## gas-phase dissociative electron attachment e⁻ + RuMe(CO) → Ru(CO)⁻ + CH3
PBE0-D3(BJ)//ωB97X-D3(BJ) results
remark: not checked against measurements
0 K thermochemical limit for the reaction: 1.25 eV

## electron-induced dipolar dissociation of gaseous InFCl2 into F⁻ and InCl2⁺
PBE0-D3(BJ)//ωB97X-D3(BJ) results
remark: not checked against measurements
0 K thermochemical limit for the reaction: 9.22 eV

## gas-phase ion-pair formation e⁻ + (CH2SiH2)2 → C2H7Si2⁺ (SMILES [CH]1[SiH2]C[SiH2]1) (rearranged) + H⁻ + e⁻, parent molecule: 1,3-disilacyclobutane
r2SCAN-D4//ωB97X-D3(BJ) results
remark: not checked against measurements
0 K thermochemical limit for the reaction: 9.95 eV

## the gas-phase dissociative ionization e⁻ + GaF3(NCMe) → GaF2(NCMe)⁺ + F + 2 e⁻, NCMe: acetonitrile
ωB97M-V//ωB97X-D3(BJ) results
remark: not checked against measurements
0 K thermochemical limit for the reaction: 12.33 eV

## gas-phase dissociative ionization e⁻ + LaMe3 → LaMe2⁺ + CH3 + 2 e⁻
B2GP-PLYP-D3(BJ)//ωB97X-D3(BJ) results
remark: not checked against measurements
0 K thermochemical limit for the reaction: 7.87 eV

## gas-phase dissociative electron attachment e⁻ + SnMe3(Me-amd) → SnMe3 + Me-amd⁻, Me-amd: N,N'-dimethylacetamidinato
B2GP-PLYP-D3(BJ)//ωB97X-D3(BJ) results
remark: not checked against measurements
0 K thermochemical limit for the reaction: 1.51 eV

## gas-phase ion-pair formation e⁻ + TeMe(NCO) → Te(NCO)⁻ + CH3⁺ + e⁻
B2GP-PLYP-D3(BJ)//ωB97X-D3(BJ) results
remark: not checked against measurements
0 K thermochemical limit for the reaction: 9.53 eV

## dissociative electron ionisation of isolated Re(OH)4 (products: Re(OH)3, OH⁺, 2 e⁻)
PBE0-D3(BJ)//ωB97X-D3(BJ) results
remark: not checked against measurements
0 K thermochemical limit for the reaction: 16.24 eV

## dissociative attachment process e + TeO2(OH) → O + TeO(OH)⁻ in the gas phase
ωB97M-V//ωB97X-D3(BJ) results
remark: not checked against measurements
0 K thermochemical limit for the reaction: 0.82 eV

## gas-phase dissociative electron attachment e⁻ + Ge(OH)(acac) → Ge(acac) + OH⁻, acac: acetylacetonato
ωB97M-V//ωB97X-D3(BJ) results
remark: not checked against measurements
0 K thermochemical limit for the reaction: 2.74 eV

## dissociative electron attachment to gas-phase CFBrI yielding I⁻ and CFBr
B2GP-PLYP-D3(BJ)//ωB97X-D3(BJ) results
remark: not checked against measurements
0 K thermochemical limit for the reaction: -1.54 eV

## gas-phase dissociative ionization e⁻ + SiMe2(OtBu) → SiMe(OtBu)⁺ + CH3 + 2 e⁻
B2GP-PLYP-D3(BJ)//ωB97X-D3(BJ) results
remark: not checked against measurements
0 K thermochemical limit for the reaction: 9.66 eV

## electron-induced heterolytic dissociation CoF2(NH2) → CoF2⁻ + NH2⁺ in the gas phase
B2GP-PLYP-D3(BJ)//ωB97X-D3(BJ) results
remark: not checked against measurements; spin-contaminated
0 K thermochemical limit for the reaction: 10.80 eV

## gas-phase dissociative electron attachment e⁻ + Mo(PMe3) → Mo⁻ + PMe3
r2SCAN-D4//ωB97X-D3(BJ) results
remark: not checked against measurements; a ground state's spin is unsure
0 K thermochemical limit for the reaction: 0.13 eV

## the gas-phase dissociative ionization e⁻ + CF3CH2CHF2 → CHF2CHCF3⁺ (rearranged) + H + 2 e⁻, parent molecule: 1,1,1,3,3-pentafluoropropane
CCSD(T)//ωB97X-D3(BJ) results
0 K thermochemical limit for the reaction: 13.59 eV

## the gas-phase dissociative electron attachment e⁻ + SiBr2I2 → SiBr2I + I⁻
PBE0-D3(BJ)//ωB97X-D3(BJ) results
remark: not checked against measurements
0 K thermochemical limit for the reaction: -0.10 eV

## the gas-phase dissociative ionization e⁻ + SiMe3(vinyl) → SiMe2(vinyl)⁺ + CH3 + 2 e⁻
r2SCAN-D4//ωB97X-D3(BJ) results
remark: not checked against measurements
0 K thermochemical limit for the reaction: 9.77 eV

## gas-phase reaction e + ReO2F2 → ReOF2 + O⁺ + 2e
ωB97M-V//ωB97X-D3(BJ) results
remark: not checked against measurements
0 K thermochemical limit for the reaction: 19.23 eV

## the gas-phase dissociative electron attachment e⁻ + CH2SiMe3 → CH3Si(CH)(CH3)2⁻ + H, parent molecule: trimethylsilylmethyl radical
r2SCAN-D4//ωB97X-D3(BJ) results
remark: not checked against measurements
0 K thermochemical limit for the reaction: 3.47 eV

## gas-phase dissociative electron attachment e⁻ + MoCp2H → MoCp2 + H⁻
ωB97M-V//ωB97X-D3(BJ) results
remark: not checked against measurements
0 K thermochemical limit for the reaction: 1.85 eV

## gas-phase negative-ion formation process OsBr + e⁻ → Br⁻ + Os
CCSD(T)//ωB97X-D3(BJ) results
remark: not checked against measurements; includes a large, rough spin-orbit shift
0 K thermochemical limit for the reaction: -0.42 eV

## gas-phase dissociative ionization e⁻ + WCp(CO)(NO) → WCp(CO)⁺ + NO + 2 e⁻
r2SCAN-D4//ωB97X-D3(BJ) results
remark: not checked against measurements; a ground state's spin is unsure
0 K thermochemical limit for the reaction: 10.87 eV

## gas-phase dissociative electron attachment e⁻ + SnCl2(OMe2) → SnCl(OMe2) + Cl⁻
r2SCAN-D4//ωB97X-D3(BJ) results
remark: not checked against measurements
0 K thermochemical limit for the reaction: 0.57 eV

## gas-phase dissociative ionization e⁻ + ZnEt(NHtBu) → ZnEt + NHtBu⁺ (rearranged) + 2 e⁻
ωB97M-V//ωB97X-D3(BJ) results
remark: not checked against measurements
0 K thermochemical limit for the reaction: 8.24 eV

## gas-phase dissociative electron attachment e⁻ + ZnEt(nBu) → Zn(nBu)⁻ + C2H5
B2GP-PLYP-D3(BJ)//ωB97X-D3(BJ) results
remark: not checked against measurements
0 K thermochemical limit for the reaction: 2.04 eV

## dissociative ionization of gas-phase AlHF by electron impact to give AlH⁺ + F + 2e⁻
ωB97M-V//ωB97X-D3(BJ) results
remark: not checked against measurements
0 K thermochemical limit for the reaction: 13.32 eV

## gas-phase ion-pair formation e⁻ + IrCp(C2H4)(CO) → Ir(C2H4)(CO)⁺ + Cp⁻ + e⁻
B2GP-PLYP-D3(BJ)//ωB97X-D3(BJ) results
remark: not checked against measurements
0 K thermochemical limit for the reaction: 10.27 eV

## gas-phase ion-pair formation e⁻ + SiCpCl3 → SiCpCl2⁺ + Cl⁻ + e⁻
B2GP-PLYP-D3(BJ)//ωB97X-D3(BJ) results
remark: not checked against measurements
0 K thermochemical limit for the reaction: 7.63 eV

## process SI(g) + e⁻ → S(g) + I⁺(g) + 2e⁻
B2GP-PLYP-D3(BJ)//ωB97X-D3(BJ) results
remark: not checked against measurements
0 K thermochemical limit for the reaction: 12.37 eV

## gas-phase dissociative electron attachment e⁻ + Pd(allyl)(OH) → Pd(OH)⁻ + allyl
r2SCAN-D4//ωB97X-D3(BJ) results
remark: not checked against measurements
0 K thermochemical limit for the reaction: 1.53 eV

## dissociative attachment process e + YF2 → F + YF⁻ in the gas phase
PBE0-D3(BJ)//ωB97X-D3(BJ) results
remark: not checked against measurements
0 K thermochemical limit for the reaction: 5.92 eV

## gas-phase ion-pair formation e⁻ + AlF3(SMe2) → AlF3⁻ + Me2S⁺ + e⁻
CCSD(T)//ωB97X-D3(BJ) results
remark: not checked against measurements
0 K thermochemical limit for the reaction: 8.98 eV